First-principles data

Within r2SCAN, calcium zirconium nitride (CaZrN2) (R-3m, rhombohedral) (under biaxial strain of +0.5% in the (0001) plane) is found to have an E_strained − E_unstrained of 0.928 meV/atom and an average in-plane stress (σxx + σyy)/2 (tensile > 0) of 2.183 GPa.
Within optPBE-vdW, MgPtCuSn (F-43m) is found to have a formation energy per atom of -0.38 eV per atom.
quartz (SiO2) (P3221, trigonal) was studied in r2SCAN, where its modulus of rigidity (Hill average) equals 44.36 GPa, its Hill-averaged Young's modulus equals 95.94 GPa, its elastic stiffness coefficient c11 equals 86.04 GPa, its elastic stiffness coefficient c12 equals 7.77 GPa, its elastic stiffness coefficient c13 equals 12.89 GPa and its elastic stiffness coefficient c33 equals 107.3 GPa. When it is measured, the shear modulus is 45 GPa (quartz, isotropic polycrystalline average), the Young's modulus is 76 GPa (quartz, single crystal, whisker, along whisker axis), the C11 is 86.74 GPa (quartz, single crystal, 298 K), the C12 is 6.98 GPa (α-quartz, 298 K, constant electric field), the C13 is 11.91 GPa (alpha quartz, single crystal) and the C33 is 107 GPa (quartz, single crystal, adiabatic).
magnesium mercury zinc telluride (MgHg2ZnTe4) (Pmm2, orthorhombic) was studied in r2SCAN+rVV10+SOC, where its electron effective mass m* equals 0.06 mₑ.
Within LDA, ScHfTi2C4 (P2/m) (remark: doubtful: it includes the strain energy of another functional's geometry) is found to have a formation energy per atom of -0.76 eV per atom.
Ca2HFCl2 (P-4m2, tetragonal) was studied in TPSS, where its orientationally averaged effective hole mass (harmonic average) equals 1.340 mₑ.
Al2In5P4As3 (R3m, rhombohedral) (under biaxial strain of +0.8% in the (0001) plane) was studied in HSE06, where its a-axis length equals 4.179 Å, its lattice constant c equals 70.93 Å, its volumetric mass density equals 4.535 g cm⁻³, its mean nearest-neighbor separation equals 2.512 Å, its shortest bond length from As to its first coordination sphere equals 2.449 Å and its longest As–neighbour distance in the first coordination sphere equals 2.646 Å.
Within LDA, intermetallic WRuNi2 (I-4m2, tetragonal) is found to have a formation energy per atom of -0.07 eV per atom.
strontium zinc arsenide (SrZn2As2) (P-3m1, trigonal) was studied in PET-OMAD-S (machine-learned potential) (remark: without LO-TO splitting), where its highest-frequency Γ mode without LO–TO splitting equals 196 cm-1.
Within LDA, rubidium potassium sodium chloride (RbK2NaCl4) (P2/m, monoclinic) is found to have a formation energy per atom of -2.05 eV per atom.
Within LDA, calcium manganese tin germanide (Ca4Mn4Sn3Ge) (I4mm, tetragonal) (remark: not the ground state; doubtful: it includes the strain energy of another functional's geometry) is found to have a formation energy per atom of -0.15 eV per atom.
Within r2SCAN+D3(BJ), beta-SeO2 is found to have an a-axis length of 5.089 Å, a unit-cell edge length b of 4.498 Å, a lattice constant c of 7.425 Å, a volumetric mass density of 4.337 g cm⁻³, a mean nearest-neighbor separation of 1.684 Å and a shortest bond length from O to its first coordination sphere of 1.623 Å. Experimentally, SeO2 (selenolite, P42/mbc) has a density of 4.162 g/cm³.